Computed values

Within PBEsol + Boltzmann transport with a constant mean free path, tetragonal LuOs₂Si₂ (No. 139) (r2SCAN structure) (remark: the same calculation in r2SCAN missed its lab check) is found to have an ordinary low-field Hall coefficient R_H for B ∥ a at 295 K (negative for electrons) of 1.52 ×10⁻¹⁰ m³/C, a low-field ordinary R_H (295 K, H ∥ c) of 2.49 ×10⁻¹⁰ m³/C and an orientation-averaged normal Hall coefficient at 295 K (low field, negative for n-type conduction) of 1.84 ×10⁻¹⁰ m³/C.
Within a collision-limit estimate on r2SCAN-D4//PBE0-D3(BJ) with Lindemann falloff, the gas-phase reaction CH3CHCCCH2 → CH2CHCCCH2 + H (remark: not checked against measurements) is found to have a log₁₀ k_ub (s⁻¹), upper bound at T = 300 °C and p(N₂) = 100 Pa of -11.2.
An In atom (bonded to 4 O; to 6 O without the defect; 3.24 Å from the defect) at interstitial H (charge -1; as a hydroxyl; nearest metals Zn at 2.3 Å, Ga at 2.4 Å, Ga at 2.4 Å, In at 2.8 Å and In at 3.2 Å) in amorphous oxide with a metal composition of In:Ga:Zn = 1:3:2 was studied in DFT (r2SCAN) (remark: not checked against measurements; a learned potential made the glass; metals trap two of the electrons, and in HSE06 such forms are almost never as stable as charge +1; includes a lasting rearrangement of the glass; without the cell's charged background, about 0.2 eV higher per unit of positive charge; with the core hole its sign may differ), where its initial-state ΔBE(In 1s) vs. the In mean in the defect-free film equals 0.81 eV and its initial-state chemical shift of the In 1s XPS binding energy from the same atom's defect-free value equals 1.12 eV.
Si adatom layer on Si-terminated CoSi₂(111) (1.12 nm² cell) was studied in RPBE//rev-vdW-DF2 (remark: not checked against measurements; lies above a mixture of thinner and denser layers in rev-vdW-DF2), where its average formation energy per adsorbate at a coverage of 2.7 nm⁻², relative to gas-phase SiH₄ and H₂ equals -0.08 eV, its average formation energy per adsorbate at a coverage of 5.4 nm⁻², relative to gas-phase SiH₄ and H₂ equals 0.10 eV, its average formation energy per adsorbate at a coverage of 8.1 nm⁻², relative to gas-phase SiH₄ and H₂ equals 0.04 eV, its average formation energy per adsorbate at a coverage of 10.8 nm⁻², relative to gas-phase SiH₄ and H₂ equals 0.01 eV and its average formation energy per adsorbate at a coverage of 13.5 nm⁻², relative to gas-phase SiH₄ and H₂ equals -0.04 eV.
Within r2SCAN+rVV10, fluorinated monoclinic HfO₂(001) with 7.6 bridging F/nm², after adsorption of 1.9 HF/nm² (1.05 nm² cell) (remark: the starting surface has a lower form) is found to have a number of broken back bonds per cell of 0.0.
An N atom (bonded to 2 H and C, and to Ga of the surface; donating an H bond to N) of intact adsorbed aniline on bare, unpassivated (101̄0) GaN (coverage 1.01 per nm²) was studied in r2SCAN ΔSCF on r2SCAN+rVV10 geometries (remark: not checked against measurements), where its N 1s binding energy minus that of N bonded to 2 H and C in gas-phase aniline equals 0.47 eV, its initial-state part of the N 1s shift (relative to N bonded to 2 H and C in gaseous aniline) equals 2.31 eV and its final-state (screening) part of the N 1s shift (relative to N bonded to 2 H and C in gaseous aniline) equals -1.84 eV.
Pca2₁ Hf₀.₅Zr₀.₅O₂ with 6.25% Ta on cation sites and 3.12% N on anion sites (stress-free, one quasi-random Hf15Zr15Ta2O62N2 cell) was studied in r2SCAN+rVV10, where its crystal density equals 8.437 g/cc and its effective polar phonon frequency ω_eff equals 311 cm⁻¹.
interstitial O in amorphous In-Zn oxide (In:Zn = 5:1) (at a site where it rests at charge 0 as a peroxide ion, with O bonded to In at 2.16 Å, In at 2.24 Å, and O bonded to In at 2.16 Å, In at 2.28 Å) was studied in HISS (remark: a learned potential made the glass; not checked against measurements, and a related check on crystals missed; one site in one model; includes a lasting rearrangement of the glass), where its (0/2-) thermodynamic transition level below the conduction band edge equals 0.75 eV and its (0/2-) thermodynamic transition level above the valence band edge equals 1.89 eV.
Within harmonic transition-state theory on RPBE//rev-vdW-DF2, SiHCl* ⟶ SiH* + Cl* at the Si-terminated (011) facet of PtSi (lattice constants b < a < c) is found to have a decadic logarithm of the forward rate coefficient in s⁻¹ at 200 °C of 7.5, a decadic logarithm of the forward rate coefficient in s⁻¹ at 300 °C of 8.4, a decadic logarithm of the forward rate coefficient in s⁻¹ at 400 °C of 9.0 and a log10 of the reverse rate constant in s⁻¹ at 300 °C, per site at unit coverages of 5.2.
Within DFT (r2SCAN), an In monovacancy in cubic In₂O₃ (on the In site with 6 O neighbours at a mean 2.19 Å, net spin 0 μB at charge -1 and 1 μB at charge -2, in a metastable form at charge -1) (remark: one charge is never the lowest (negative U); a lower electronic state was found; less sure for a partly filled level; such values missed their lab check) is found to have a Franck–Condon shift d_FC in charge state -1, from the geometry of charge state -2 of 0.34 eV, a Huang–Rhys factor S for relaxation in charge state -1 from the geometry of charge state -2 of 7.8, a 1D effective phonon energy ħΩ, charge -1, -1/-2 CCD of 25 meV, a Franck–Condon shift d_FC in charge state -2, from the geometry of charge state -1 of 0.31 eV, a Huang–Rhys factor S for relaxation in charge state -2 from the geometry of charge state -1 of 6.6 and a 1D effective phonon energy ħΩ, charge -2, -1/-2 CCD of 27 meV.
A P interstitial in cubic Cu (No. 225) (under 1 bar each of PH3 and H2, if no compound forms) was studied in RPBE on rescaled r2SCAN geometries (remark: not checked against measurements), where its log10 of the equilibrium concentration of dissolved P in atoms per host atom at 100 °C equals -28.2, its log10 of the equilibrium concentration of dissolved P in atoms per host atom at 400 °C equals -14.8 and its log10 of the equilibrium concentration of dissolved P in atoms per host atom at 800 °C equals -8.5.
Within r2SCAN on HSE06 geometries, Sb on Ga's site in InGaZnO4 (P2/m) (Ga and Zn ordered in rows, charge +1, spin 1/2, about Cs symmetry, nucleus: Ga with 5 O at 1.85 to 2.24 Å, 3.43 Å from the atom with the most spin, mean of 2 alike) (remark: this charge is never the stable one) is found to have a ∫(ρ↑ − ρ↓) dV over the atom's Voronoi cell of 0.015 electrons.